Q: What does DFT (r2SCAN) give for RhFeSrAs2 (I-4m2, no. 119)?
A: The density of states within about 0.4 eV of the Fermi level is 0.460 states/eV per atom.